Compound	Space group	System	Theory	Remark	Result
Au5Cr3	Cmmm	-	HSE06	not the ground state	E_f -0.08 eV/atom
BGe3Nb5	P63/mcm	neutral niobium vacancy (17-fold site), 36-atom supercell	r²SCAN+SOC	-	density of states within about 0.4 eV of the Fermi energy 0.439 states/eV per atom
Ga2PdPt3Y2	P3m1	neutral gallium interstitial, 32-atom supercell	OFR2	-	density of states within about 0.4 eV of the Fermi energy 0.452 states/eV per atom
FeGa	R-3m	lithium-on-iron substitution (site 1 of 3), 1 in every 13 substituted	MACE-MPA-0 (machine-learned potential)	-	ΔE_sub 0.21 eV
Pb3Zr5	P63/mcm	hafnium-on-zirconium substitution (8-fold site), 5% Hf doping	r²SCAN	-	unit-cell parameter a 8.620 Å; c-axis lattice parameter 5.866 Å; ⟨d⟩ from the doped site to its 8 NNs 3.005 Å; lattice volume change on a per-atom basis -0.198 %
Mg5Ni	P-62m	-	PBEsol+SOC	-	density of states within about 0.4 eV of the Fermi energy 0.441 states/eV per atom
Sc3HfCu2	P4/mmm	(110) surface, 9.0 Å film	HSE06	-	calculated energy band gap 0.00 eV
Fe4Rh5Zn	P4/mmm	-	PET-OMat-S (machine-learned potential)	-	bulk modulus 182 GPa
ClO4PU(001) surface	Cmcm	7.0-Å-thick slab	PBEsol+SOC	-	E_vac − E_VBM 4.58 eV
Ag2CaNi3	Cmmm	-	PET-OMat-S (machine-learned potential)	-	volume 16.4 A^3/atom
AuCu3In(001) surface	Imma	12.7-Å-thick slab	optPBE-vdW	doubtful: it includes the strain energy of another functional's geometry	surface energy γ 1.12 J/m^2
Cd2SeTe	Cm	(010) surface, 8.9 Å film	r²SCAN	-	surface energy γ 0.25 J/m^2
Co2NiRb2S4	Fmmm	gold-on-nickel substitution, 1 in every 4 substituted	r²SCAN	-	total magnetization of the cell 9 μ_B; maximum local spin moment 1.072 μ_B
AsBi2PSc4	P2/m	neutral bismuth vacancy (site 2 of 2), 32-atom supercell	vdW-DF3-opt1	-	density of states within about 0.4 eV of the Fermi energy 0.420 states/eV per atom
Hf2S4Se2Ta	P-3m1	phosphorus-on-sulfur substitution (site 2 of 2), 1 in every 16 substituted	TM	-	density of states within about 0.4 eV of the Fermi energy 0.272 states/eV per atom
MoNTa(110) surface	P4/nmm	6.5-Å-thick slab	HSE06	-	density of states within about 0.2 eV of the Fermi energy 0.344 states/eV per atom
F6GaNi	R-3	-	r²SCAN	doubtful	net spin moment 0.38 μ_B/atom
CoCrMn2	P4/mmm	-	PBEsol+SOC	doubtful	density of states within about 0.2 eV of the Fermi energy 0.463 states/eV per atom; maximum local spin moment 2.339 μ_B; largest orbital moment magnitude on any atom 0.062 μ_B
YZnZr	Cmcm	-	PBEsol	-	density of states within about 0.4 eV of the Fermi energy 0.824 states/eV per atom
Co3La3Sb(0001) surface	P63/m	6.4-Å-thick slab	PBEsol	-	net spin moment 0.00 μ_B/atom
Sc2TaNbGe2	P-4m2	(001) surface, 14.7 Å film	HSEsol	-	density of states within about 0.2 eV of the Fermi energy 0.723 states/eV per atom
Al2Ga2NP3(11-20) surface	R3m	7.3-Å-thick slab	HSE06	-	calculated energy band gap 2.33 eV
In2PSb	P3m1	neutral In vacancy (site 5 of 6), 36-atom cell	r²SCAN	-	average outward movement of the atoms coordinating the defect site -0.489 Å; maximum atomic displacement in the host lattice 0.518 Å
CaO6SrTi2	I-42m	neutral titanium vacancy, 40-atom supercell, elemental reference states	MACE-MPA-0 (machine-learned potential)	-	energy of formation 14.17 eV
AsIrTe	-	thin film exposing the (010) face, ≈12-Å-thick layer	evGW0@r²SCAN	-	calculated direct gap Eg,dir 1.316 eV
IrMnSnTi	F-43m	-	LDA	-	calculated highest occupied to lowest unoccupied eigenvalue gap 0.099 eV
WMo	Cmme	(010) surface, 6.7 Å film	PBEsol	-	density of states within about 0.2 eV of the Fermi energy 0.947 states/eV per atom
Pt3Ti(100) surface	I4/mmm	9.7-Å-thick slab	HISS	-	calculated energy band gap 0.00 eV
ordered Ir3Sn0.75Ge0.25	P-42m	-	r²SCAN	-	volume 15.4 A^3/atom
Zr2Mo2C3	R3m	neutral Mo vacancy (3-fold site), 28-atom cell, from the pure elements	OFR2	doubtful: it includes the strain energy of another functional's geometry	energy of formation 2.51 eV
AlFe4Si3	P4/mmm	neutral aluminum vacancy, 32-atom supercell, elemental reference states	MACE-MPA-0 (machine-learned potential)	-	energy of formation 2.51 eV
Pd2NiAu	P4/mmm	(110) surface, 3.9 Å film	r²SCAN	doubtful: the run may have ended in a false, metastable or unconverged electronic or spin state	net spin moment 0.42 μ_B/atom